DFT results

Calculations on ScPdNiIn (F-43m, cubic) with optPBE-vdW yield a min. optical phonon freq. at Γ (imag. as negative) of 98.66 cm-1.

With r²SCAN, we obtain for NaTlSeTe (I2₁2₁2₁, orthorhombic) (keeping the NaInSeTe lattice) a min. optical phonon freq. at Γ (imag. as negative) of 27.16 cm-1.

Calculations on GaAl₂BP₄ (P3m1, trigonal) with GGA-PBEsol yield a min. optical phonon freq. at Γ (imag. as negative) of 72.12 cm-1.

Calculations on Au₄SnIn (Cmmm, orthorhombic) with GGA-PBEsol yield a min. optical phonon freq. at Γ (imag. as negative) of 29.60 cm-1, a total EPC strength λ of 0.590 and a mean free path of electrons at room temperature of 8.604 nm.

Calculations on In₄BiSb₂Se (I-42m, tetragonal) with LDA yield a min. optical phonon freq. at Γ (imag. as negative) of 31.85 cm-1.

Calculations on roquesite (CuInS₂) with HSE yield a min. optical phonon freq. at Γ (imag. as negative) of 71.25 cm-1.

Calculations on MgHg₃S₄ (P3m1, trigonal) with MACE-MPA-0 (machine-learned potential) yield a min. optical phonon freq. at Γ (imag. as negative) of 22.16 cm-1.

With optPBE-vdW, we obtain for Rh₄Zn₃Al (I4/mmm, tetragonal) a min. optical phonon freq. at Γ (imag. as negative) of 121.0 cm-1.

Calculations on TaCo₂Cu (P4/mmm, tetragonal) with LDA yield a min. optical phonon freq. at Γ (imag. as negative) of 154.3 cm-1.

With r2SCAN+D3(BJ), we obtain for WSSe (R3m) (+1.5% biaxial strain in the (0001) plane) a min. optical phonon freq. at Γ (imag. as negative) of 203.1 cm-1.

Calculations on Mg₂STe (P3m1, trigonal) (+0.75% isotropic strain within the (0001) plane) with HSE yield a min. optical phonon freq. at Γ (imag. as negative) of 67.66 cm-1.

With GGA-PBEsol, we obtain for thortveitite (Sc2Si2O7) (C2/m) (+3% biaxial strain in the (100) plane, other dimensions held) a min. optical phonon freq. at Γ (imag. as negative) of 143.3 cm-1, a relative permittivity ε_r (electronic contribution, averaged over directions) of 3.612 and a long-wavelength refractive index n_∞ averaged over polarisation directions of 1.901. In experiments on unstrained Sc2Si2O7 (thortveitite, C2/m), the refractive index is 1.793 (single crystal, at 589 nm, middle principal value).

Calculations on Ge4Sn2S4TeSe (Cm) (-1% biaxial strain in the (001) plane) with GGA-PBEsol yield a min. optical phonon freq. at Γ (imag. as negative) of 36.19 cm-1.

With r²SCAN, we obtain for LaTeBr (P4/nmm, tetragonal) a min. optical phonon freq. at Γ (imag. as negative) of 60.24 cm-1, a κ_l,avg (300 K) of 2.372 W/(m K), a lattice thermal conductivity perpendicular to the c axis at room temperature of 2.506 W/(m K), a phonon thermal conductivity along the c-axis at room temperature of 2.104 W/(m K) and a mean phonon thermal conductivity κ_ph at room temperature, excluding phonon-isotope scattering of 2.391 W/(m K).

With GGA-PBEsol, we obtain for Al2PAs (P3m1) (at 0.5 GPa) a min. optical phonon freq. at Γ (imag. as negative) of 81.41 cm-1, a κ_l,avg (300 K) of 44.61 W/(m K), a lattice thermal conductivity perpendicular to the c axis at room temperature of 49.14 W/(m K), a phonon thermal conductivity along the c-axis at room temperature of 35.54 W/(m K) and a mean phonon thermal conductivity κ_ph at room temperature, excluding phonon-isotope scattering of 44.61 W/(m K).

With r²SCAN, we obtain for Ag₃SeF (R3, rhombohedral) a min. optical phonon freq. at Γ (imag. as negative) of 45.50 cm-1.

Calculations on P (R-3m, rhombohedral) with rVV10 yield a min. optical phonon freq. at Γ (imag. as negative) of 29.96 cm-1.

Calculations on Ca₂ThS₄ (Cmmm, orthorhombic) (uniaxially strained by -4.5% along [001]) with GGA-PBEsol yield a min. optical phonon freq. at Γ (imag. as negative) of 60.79 cm-1, a relative permittivity ε_r (electronic contribution, averaged over directions) of 5.157 and a long-wavelength refractive index n_∞ averaged over polarisation directions of 2.271.

Calculations on TaP (I4₁md, tetragonal) with LDA yield a min. optical phonon freq. at Γ (imag. as negative) of 145.6 cm-1.

With GGA-PBEsol, we obtain for Sc₂GeO₅ (Cmc2₁, orthorhombic) a min. optical phonon freq. at Γ (imag. as negative) of 57.56 cm-1, a relative permittivity ε_r (electronic contribution, averaged over directions) of 4.288 and a long-wavelength refractive index n_∞ averaged over polarisation directions of 2.071.

With HSE, we obtain for HfZrCrMo₃ (R3m, rhombohedral) a min. optical phonon freq. at Γ (imag. as negative) of 142.3 cm-1.

With GGA-PBEsol, we obtain for MgSc₂Ru (P4/mmm, tetragonal) a min. optical phonon freq. at Γ (imag. as negative) of 134.9 cm-1.

With GGA-PBEsol, we obtain for Pd₄PtAg₄ (I4/mmm, tetragonal) (uniaxially strained by -1% along [001]) a min. optical phonon freq. at Γ (imag. as negative) of 106.8 cm-1.

Calculations on Sr₂PdCu (R3m, rhombohedral) (-3% isotropic strain within the (11-20) plane) with CHGNet 0.3.0 (machine-learned potential) yield a min. optical phonon freq. at Γ (imag. as negative) of 51.58 cm-1.